| compound | symmetry | system | functional | remark | result | experiment |
|---|---|---|---|---|---|---|
| β-GaAlO3 | C2/m | (001) surface, 11.2 Å film | PBE+D4 | - | E$_{vac}$ − E$_{CBM}$ 5.83 eV | - |
| trigonal ordered Si$_{0.5}$Ge$_{0.5}$ | P3m1, no. 156 | - | LDA | - | a-axis lattice constant 3.882 Å; unit cell dimension c 19.23 Å | - |
| monoclinic MoP$_{4}$ (001) surface | C2/c, no. 15 | 5.5 Å slab | LDA | - | density of states within about 0.2 eV of the Fermi energy 0.375 states/eV per atom | - |
| tetragonal NiW | P4/mmm, no. 123 | neutral Ni vacancy (VNi), cell size N$_{atoms}$ = 32 | GGA-PBEsol | - | mean radial displacement of the defect's first coordination shell (positive outward) -0.009 Å; max. displacement of host atoms 0.096 Å | - |
| BrGe$_{2}$P | - | sheet, biaxially strained in-plane by +2% | GGA-PBE | - | E$_{vac}$ − E$_{CBM}$ 4.39 eV | - |
| monoclinic S$_{2}$Se$_{2}$SnZr | P2/m, no. 10 | sheet, 2 ML | LDA | - | work function 6.26 eV | - |
| L12 PtFe3 | Pm-3m | (111) surface, 8.6 Å film | LDA | - | magnetic moment per atom 2.12 Bohr magnetons per atom | - |
| rhombohedral Sb$_{2}$Te$_{3}$ | R-3m, no. 166 | sheet, 2 ML | revPBE+D3(BJ) | - | E$_{vac}$ − E$_{CBM}$ 3.41 eV | - |
| orthorhombic ordered W$_{0.5}$Mo$_{0.5}$S$_{2}$ | Pmmn, no. 59 | - | PBE+D3(BJ) | - | volume per atom 17.3 A^3/atom | - |
| rhombohedral ordered Hf$_{0.5}$Zr$_{0.5}$C (10-10) surface | R-3m, no. 166 | 5.7 Å slab | GGA-PBEsol | - | E$_{surf}$ 4.05 J/m² | - |
| rhombohedral ordered Sn$_{0.2}$Ge$_{0.2}$Si$_{0.6}$ | R3m, no. 160 | P substituting for Si (PSi) (site 2 of 6), on 1 of 18 sublattice sites | r²SCAN | doubtful | density of states within about 0.4 eV of the Fermi energy 0.129 states/eV per atom | - |
| PdPt3Ge2Si2 | Pm | - | PET-MAD-S 1.6 (machine-learned potential) | - | volume per atom 15.7 A^3/atom | - |
| monoclinic O$_{5}$Ta$_{2}$ | Cm, no. 8 | - | GGA-PBEsol | - | E$_{form}$ -2.87 eV/atom | O5Ta2 (phase not stated): formation enthalpy = -2090 kJ/mol, or -3.09 eV/atom (298 K) |
| trigonal CdHg$_{2}$SeTe$_{2}$ | P3m1, no. 156 | Sb substituting for Se (SbSe), on 1 of 4 sublattice sites | GGA-PBEsol | - | energy of substitution 0.95 eV | - |
| pyrite-type IrO$_{2}$ (110) surface | - | 6.9 Å slab | r²SCAN | doubtful: it includes the strain energy of another functional's geometry | E$_{surf}$ 2.25 J/m² | - |
| scotlandite (O$_{3}$PbS) | - | (010) slab, 10.6 Å slab | LDA | doubtful: it includes the strain energy of another functional's geometry | E$_{surf}$ 0.46 J/m² | - |